Computed values

r²SCAN predicts that an O atom (bonded to 2 Ga and 2 Zn; 3.50 Å from the defect) at an O vacancy (charge 0; the missing O was bonded to 1 In, 1 Ga and 2 Zn; nearest metals In at 1.5 Å, Zn at 1.8 Å, Ga at 2.0 Å, Zn at 2.5 Å and Ga at 3.6 Å) in amorphous phase of In-Ga-Zn-O with 1:3:2 cation stoichiometry (remark: such values missed their lab check; a learned potential made the glass) has a ¹⁷O QCC (C_Q) of 1.77 MHz and a η (EFG) of 0.60.
r²SCAN predicts that an O atom (bonded to 4 Zn at 1.95 to 2.07 Å) in amorphous phase of In-Ga-Zn-O with 5:1:6 cation stoichiometry (pristine, quenched model 5) (remark: such values missed their lab check; a learned potential made the glass) has a ¹⁷O QCC (C_Q) of 2.05 MHz and a η (EFG) of 0.56.
HSE06 on r²SCAN geometries gives an O atom (bonded to 3 In; 3.99 Å from the defect) at an O vacancy holding two H (charge +2; as one H on metal and a hydroxyl; the missing O was bonded to 2 Ga and 1 Zn; nearest metals Ga at 1.8 Å, Ga at 1.9 Å, Zn at 2.6 Å, Ga at 2.9 Å and Ga at 3.7 Å) in amorphous phase of In-Ga-Zn-O with 1:4:1 cation stoichiometry (remark: such values missed their lab check; a learned potential made the glass) a ¹⁷O QCC (C_Q) of 4.99 MHz.
r²SCAN predicts that an O atom (bonded to 2 In and 1 Ga at 1.84 to 2.14 Å) in amorphous In-Ga-O with In:Ga = 1:1 (pristine, quenched model 7) (remark: such values missed their lab check; a learned potential made the glass) has a ¹⁷O QCC (C_Q) of 5.29 MHz and a η (EFG) of 0.71.
LAK on r²SCAN geometries predicts that an O atom (bonded to 3 In and 1 Zn; 3.52 Å from the defect) at an O vacancy holding two H (charge +2; as one H on metal and a hydroxyl; the missing O was bonded to 1 In, 1 Ga and 2 Zn; nearest metals Zn at 2.0 Å, Zn at 2.0 Å, In at 2.2 Å, Ga at 2.4 Å and Zn at 3.4 Å) in amorphous phase of In-Ga-Zn-O with 1:1:2 cation stoichiometry (remark: such values missed their lab check; a learned potential made the glass) has a ¹⁷O QCC (C_Q) of -1.70 MHz.
HSE06 on r²SCAN geometries gives an O atom (bonded to 3 In and 1 Ga; 3.95 Å from the defect) at interstitial H (charge -1; as a hydroxyl; nearest metals In at 2.6 Å, In at 2.6 Å, In at 2.7 Å, Ga at 3.1 Å and In at 3.1 Å) in amorphous phase of In-Ga-Zn-O with 4:1:1 cation stoichiometry (remark: such values missed their lab check; a learned potential made the glass; metals trap two of the electrons, and in HSE06 such forms are almost never as stable as charge +1; includes a lasting rearrangement of the glass) a ¹⁷O QCC (C_Q) of -3.18 MHz.
HSE06 on r²SCAN geometries gives an O atom (bonded to 1 In and 2 Ga; 3.24 Å from the defect) at an O vacancy holding two H (charge +2; as one H on metal and a hydroxyl; the missing O was bonded to 1 In and 2 Ga; nearest metals Ga at 1.8 Å, Ga at 1.9 Å, In at 2.3 Å, Ga at 3.1 Å and Ga at 3.3 Å) in amorphous In-Ga oxide (In:Ga = 1:5) (remark: such values missed their lab check; a learned potential made the glass) a ¹⁷O QCC (C_Q) of 5.31 MHz.
r²SCAN gives an O atom (bonded to 2 Ga and 1 Zn; 3.95 Å from the defect) at interstitial H (charge -1; as a hydroxyl; nearest metals Zn at 2.3 Å, Ga at 2.4 Å, Zn at 2.9 Å, Ga at 2.9 Å and Ga at 3.1 Å) in amorphous Ga-Zn-O with Ga:Zn = 2:1 (remark: such values missed their lab check; a learned potential made the glass; metals trap two of the electrons; includes a lasting rearrangement of the glass) a ¹⁷O QCC (C_Q) of 5.81 MHz and a η (EFG) of 0.83.